{"formula": "ordered Mg₀.₁₂₅Zn₀.₈₇₅Se", "sg": "F4̄3m, cubic", "case": "substitutional P impurity at the Mg site, an ordered alloy, in the growth that favours it most, with chemical potentials relative to the elements of 0 eV for P and -2.59 eV for Mg", "xc": "r2SCAN with HSE06 band edges", "remark": "not checked against measurements", "formation energy with Fermi level at valence band top (charge +2) [eV]": 0.34, "formation energy with Fermi level at valence band top (charge +1) [eV]": 0.86, "formation energy with Fermi level at valence band top (charge 0) [eV]": 2.52, "formation energy with Fermi level at valence band top (charge -1) [eV]": 4.71, "formation energy with Fermi level in mid gap [eV]": 2.11}
{"formula": "ordered Ga₀.₅Al₀.₅Sb", "sg": "P4̄m2, tetragonal", "case": "substitutional Er impurity at the Al site, an ordered alloy, in the growth that favours it most, with chemical potentials relative to the elements of -2.23 eV for Er and -0.06 eV for Al", "xc": "r2SCAN+rVV10 with HSE06 band edges", "remark": "the guest's 4f shell is frozen; not checked against measurements", "formation energy with Fermi level at valence band top (charge +2) [eV]": 2.89, "formation energy with Fermi level at valence band top (charge 0) [eV]": 2.16, "formation energy with Fermi level in mid gap [eV]": 2.16}
{"formula": "ordered InAs₀.₂₅P₀.₇₅", "sg": "P4̄3m, cubic", "case": "substitutional Bi impurity at the P site, an ordered alloy, in the growth that favours it most, with chemical potentials relative to the elements of 0 eV for Bi and -0.62 eV for P", "xc": "r2SCAN+rVV10 with HSE06 band edges", "remark": "not checked against measurements", "formation energy with Fermi level at valence band top (charge 0) [eV]": 0.49, "formation energy with Fermi level in mid gap [eV]": 0.49}
{"formula": "ferroelectric LiNbO₃", "case": "substitutional Au impurity at the Nb site, in the growth that favours it most, with chemical potentials relative to the elements of 0 eV for Au and -7.72 eV for Nb", "xc": "r2SCAN with HSE06 band edges", "remark": "not checked against measurements", "formation energy with Fermi level at valence band top (charge 0) [eV]": 3.88, "formation energy with Fermi level at valence band top (charge -1) [eV]": 6.58, "formation energy with Fermi level at valence band top (charge -2) [eV]": 9.27, "formation energy with Fermi level at valence band top (charge -3) [eV]": 12.67, "formation energy with Fermi level at valence band top (charge -4) [eV]": 16.27, "formation energy with Fermi level in mid gap [eV]": 3.88}
{"formula": "1T-HfS₂", "case": "substitutional Si impurity at the S site, in the growth that favours it most, with chemical potentials relative to the elements of -0.34 eV for Si and -1.85 eV for S", "xc": "r2SCAN+rVV10 with HSE06 band edges", "remark": "not converged with the cell's size; not checked against measurements", "formation energy with Fermi level at valence band top (charge +3) [eV]": -0.56}
{"formula": "ordered Ga₀.₇₅Al₀.₂₅P", "sg": "P4̄3m, cubic", "case": "substitutional Rh impurity at the Al site, an ordered alloy, in the growth that favours it most, with chemical potentials relative to the elements of -1.3 eV for Rh and -1.03 eV for Al", "xc": "r2SCAN with HSE06 band edges", "remark": "not checked against measurements", "formation energy with Fermi level at valence band top (charge +2) [eV]": 1.47, "formation energy with Fermi level at valence band top (charge -1) [eV]": 3.63, "formation energy with Fermi level at valence band top (charge -2) [eV]": 5.66, "formation energy with Fermi level at valence band top (charge -3) [eV]": 8.15, "formation energy with Fermi level in mid gap [eV]": 2.49}
{"formula": "ordered GeSe₀.₇₅S₀.₂₅", "sg": "P1̄, triclinic", "case": "substitutional Gd impurity at the Ge site, an ordered alloy, on the 2i site with 1 S + 2 Se neighbours at a mean 2.53 Å, with chemical potentials relative to the elements of 0 eV for Gd and 0 eV for Ge", "xc": "r2SCAN+rVV10 with HSE06 band edges + a hydrogenic model with r2SCAN's band mass", "remark": "not converged with the cell's size; the guest's 4f shell is frozen; not checked against measurements", "formation energy with Fermi level at valence band top (charge 0) [eV]": -3.18}
{"formula": "O₄SiZr", "sg": "I4₁/amd, tetragonal", "case": "F interstitial defect, in the growth that favours it most, with chemical potentials relative to the elements of -2.75 eV for F", "xc": "r2SCAN with HSE06 band edges", "remark": "a lower state may be missing; the guest may have taken a host atom's site; not checked against measurements", "formation energy with Fermi level at valence band top (charge +1) [eV]": 1.86}
{"formula": "β-Ga₂O₃", "sg": "C2/m, monoclinic", "case": "Au interstitial defect, with the pure elements as reservoirs", "xc": "HSE06 hybrid DFT", "remark": "a lower state may be missing; not checked against measurements", "formation energy with Fermi level at valence band top (charge +3) [eV]": -0.20}
{"formula": "alpha-Bi₂Te₃", "case": "substitutional Pb impurity at the Bi site, in the growth that favours it most, with chemical potentials relative to the elements of -0.97 eV for Pb and -0.67 eV for Bi", "xc": "r2SCAN+rVV10 with HSE06 band edges", "remark": "not checked against measurements", "formation energy with Fermi level at valence band top (charge -1) [eV]": 0.53, "formation energy with Fermi level in mid gap [eV]": 0.11}
{"formula": "MgAl2O4 spinel", "sg": "Fd-3m", "case": "vanadium (V, which isn't a vacancy) on Mg's site, in the growth that favours it most, with chemical potentials relative to the elements of -0.04 eV for V and -1.62 eV for Mg", "xc": "r2SCAN with HSE06 band edges", "remark": "not checked against measurements", "formation energy with Fermi level at valence band top (charge +2) [eV]": -6.10, "formation energy with Fermi level at valence band top (charge +1) [eV]": -3.68, "formation energy with Fermi level at valence band top (charge 0) [eV]": 1.55, "formation energy with Fermi level at valence band top (charge -1) [eV]": 8.72, "formation energy with Fermi level in mid gap [eV]": -0.08}
{"formula": "CuAu-ordered Ga₀.₅Al₀.₅As", "case": "substitutional Pd impurity at the Ga site, an ordered alloy, in the growth that favours it most, with chemical potentials relative to the elements of -0.75 eV for Pd and -0.76 eV for Ga", "xc": "r2SCAN with HSE06 band edges", "remark": "the defect may not keep this charge in a larger cell; not checked against measurements", "formation energy with Fermi level at valence band top (charge +3) [eV]": 2.90, "formation energy with Fermi level at valence band top (charge +2) [eV]": 2.44}